{"formula": "wolframite-type MgMoO4", "sg": "P2/c", "case": "Zr substituting for Mo, 12.5% Zr", "xc": "r2SCAN+D3(BJ)-ATM", "total magnetization of the cell [μB]": 2, "largest on-site spin moment [μB]": 0.437}
{"formula": "In3AlN4", "sg": "Amm2", "case": "neutral In vacancy (V_In) (site 2 of 2), 32-atom supercell", "xc": "HLE17", "total magnetization of the cell [μB]": 3.002, "largest on-site spin moment [μB]": 0.658}
{"formula": "zinc-blende MgTe", "case": "Ga at the Mg position (Ga_Mg), 1 in every 16 substituted", "xc": "LDA", "remark": "doubtful", "total magnetization of the cell [μB]": 0.499, "largest on-site spin moment [μB]": 0.097}
{"formula": "HfSeH2", "sg": "R3m", "case": "neutral H vacancy (V_H) (site 2 of 2), 32-atom supercell", "xc": "BLYP", "remark": "doubtful", "total magnetization of the cell [μB]": 0.334, "largest on-site spin moment [μB]": 0.050}
{"formula": "Ge3Si5", "sg": "I-42m", "case": "neutral Si vacancy (V_Si) (next to 3 Ge and 1 Si), 64-atom supercell", "xc": "LDA", "remark": "doubtful: the moment doesn't fit the electron count, so bands are partly filled on this k-mesh", "total magnetization of the cell [μB]": 0.694, "largest on-site spin moment [μB]": 0.141}
{"formula": "BaGa4O7", "sg": "C2/c", "case": "N at the O position (N_O) (site 3 of 4), 1 in every 14 substituted", "xc": "PBEsol+D3", "total magnetization of the cell [μB]": 1, "largest on-site spin moment [μB]": 0.787}
{"formula": "TiSn4S5Se5", "case": "P at the S position (P_S) (site 1 of 5) in a sheet, 1 in every 10 substituted", "xc": "PBEsol", "remark": "doubtful: it relaxed to a cell whose proportions differ from the given one's by over 8%", "total magnetization of the cell [μB]": 0.333, "largest on-site spin moment [μB]": 0.075}
{"formula": "CsHS2O7", "sg": "P-1", "case": "N at the O position (N_O) (site 7 of 7), 1 in every 28 substituted", "xc": "LDA", "total magnetization of the cell [μB]": 1, "largest on-site spin moment [μB]": 0.694}
{"formula": "Mo3VS6Se2", "sg": "P-6m2", "case": "Bi at the Mo position (Bi_Mo) (site 2 of 2), 1 in every 9 substituted", "xc": "LDA", "total magnetization of the cell [μB]": 2.055, "largest on-site spin moment [μB]": 0.618}
{"formula": "keatite (SiO2)", "case": "F at the O position (F_O) (site 1 of 3), 1 in every 24 substituted", "xc": "r2SCAN", "total magnetization of the cell [μB]": 1}
{"formula": "MnAlSi", "sg": "Pnma", "case": "neutral antisite Si on the Mn sublattice (Si_Mn), 24-atom supercell", "xc": "TASK", "remark": "doubtful: the moment doesn't fit the electron count, so bands are partly filled on this k-mesh", "total magnetization of the cell [μB]": 2.798, "largest on-site spin moment [μB]": 1.517}
{"formula": "brownmillerite-type Ca2Al2O5", "case": "Pd at the Ca position (Pd_Ca), 12.5% Pd doping", "xc": "MVS", "total magnetization of the cell [μB]": 1.998, "largest on-site spin moment [μB]": 1.452}
{"formula": "beta-Si3N4", "sg": "P6_3/m", "case": "Be at the Si position (Be_Si), 1 in every 18 substituted", "xc": "r2SCAN", "remark": "doubtful: the moment doesn't fit the electron count, so bands are partly filled on this k-mesh", "total magnetization of the cell [μB]": 1.778, "largest on-site spin moment [μB]": 0.521}
{"formula": "CuSiO3", "sg": "Pmma", "case": "Al at the Si position (Al_Si), 25% Al doping", "xc": "LDA+U", "remark": "not the ground state", "total magnetization of the cell [μB]": 3, "largest on-site spin moment [μB]": 0.580}
{"formula": "InGa6P5As2", "sg": "R3m", "case": "neutral P vacancy (site 5 of 5), 42-atom cell", "xc": "PBEsol", "remark": "doubtful", "total magnetization of the cell [μB]": 0.394, "largest on-site spin moment [μB]": 0.037}
{"formula": "Al7N2As5", "sg": "Cm", "case": "Si substituting for As (site 3 of 3), 1 in 10", "xc": "vdW-DF-cx", "remark": "doubtful", "total magnetization of the cell [μB]": 0.235, "largest on-site spin moment [μB]": 0.073}
{"formula": "La4Ti3O12", "sg": "R-3", "case": "Sn at the La position (Sn_La) (6-fold site), 1 in every 8 substituted", "xc": "PBEsol", "total magnetization of the cell [μB]": 1, "largest on-site spin moment [μB]": 0.206}
{"formula": "HfZrO4", "sg": "I4_1md", "case": "neutral Hf vacancy (V_Hf), 48-atom supercell", "xc": "vdW-DF-C09", "total magnetization of the cell [μB]": 4, "largest on-site spin moment [μB]": 0.695}
{"formula": "BaSiSe3", "sg": "C2/m", "case": "As at the Se position (As_Se) (3-fold site), 8.33% As doping", "xc": "r2SCAN", "total magnetization of the cell [μB]": 1, "largest on-site spin moment [μB]": 0.343}
{"formula": "BeAg2SiSe4", "sg": "I-4", "case": "Br at the Se position (Br_Se), 1 in every 16 substituted", "xc": "r2SCAN", "total magnetization of the cell [μB]": 1, "largest on-site spin moment [μB]": 0.300}
{"formula": "Ga5Al3As7Sb", "sg": "Pm", "case": "neutral As vacancy (V_As) (site 4 of 7), 32-atom supercell", "xc": "AK13", "remark": "doubtful: the moment doesn't fit the electron count, so bands are partly filled on this k-mesh", "total magnetization of the cell [μB]": 0.889, "largest on-site spin moment [μB]": 0.162}
{"formula": "CaGe2O5", "sg": "P-1", "case": "Mo at the Ge position (Mo_Ge) (site 2 of 3), 1 in every 12 substituted", "xc": "PBEsol", "total magnetization of the cell [μB]": 2, "largest on-site spin moment [μB]": 1.085}
{"formula": "Ba3UAgS6", "sg": "R-3c", "case": "Ta at the U position (Ta_U), 1 in every 4 substituted", "xc": "DSH", "total magnetization of the cell [μB]": 3, "largest on-site spin moment [μB]": 1.285}
{"formula": "scheelite-type HfGeO4", "case": "Re at the Hf position (Re_Hf), 1 in every 10 substituted", "xc": "r2SCAN", "total magnetization of the cell [μB]": 1, "largest on-site spin moment [μB]": 0.628}
{"formula": "RbNaAgSb", "sg": "P21/m", "case": "neutral Ag-on-Sb antisite, 32-atom cell", "xc": "revTPSS", "remark": "doubtful", "total magnetization of the cell [μB]": 0.206, "largest on-site spin moment [μB]": 0.008}
{"formula": "alpha-NiMoO4", "case": "Pt at the Ni position (Pt_Ni) (site 2 of 2), 1 in every 4 substituted", "xc": "r2SCAN", "total magnetization of the cell [μB]": 6, "largest on-site spin moment [μB]": 1.661}
{"formula": "Gd2CuS2Te2O14", "sg": "P-1", "case": "neutral O vacancy (V_O) (site 1 of 7), 42-atom supercell", "xc": "r2SCAN", "total magnetization of the cell [μB]": 30, "largest on-site spin moment [μB]": 6.938}
{"formula": "wolframite-type ZnWO4", "case": "vanadium at the Zn position, 1 in every 4 substituted", "xc": "N12", "total magnetization of the cell [μB]": 3, "largest on-site spin moment [μB]": 2.160}
{"formula": "Mg2GeO4", "sg": "Imma", "case": "Bi at the Ge position (Bi_Ge), 12.5% Bi doping", "xc": "r2SCAN+D3(BJ)-ATM", "total magnetization of the cell [μB]": 1, "largest on-site spin moment [μB]": 0.178}
{"formula": "GdNiBi", "sg": "F-43m", "case": "neutral O interstitial, 24-atom cell", "xc": "r2SCAN", "total magnetization of the cell [μB]": 56, "largest on-site spin moment [μB]": 6.840}
{"formula": "RhTe6Cl3", "sg": "R-3c", "case": "S at the Cl position (S_Cl), 1 in every 12 substituted", "xc": "r2SCAN+D3(BJ)", "remark": "doubtful", "total magnetization of the cell [μB]": 0.500, "largest on-site spin moment [μB]": 0.080}
{"formula": "WMoS2Se2", "sg": "P3m1", "case": "Sb at the Se position (Sb_Se) (next to 3 Mo), 1 in every 8 substituted", "xc": "HSE06+D3(BJ)", "remark": "doubtful", "total magnetization of the cell [μB]": 0.500, "largest on-site spin moment [μB]": 0.109}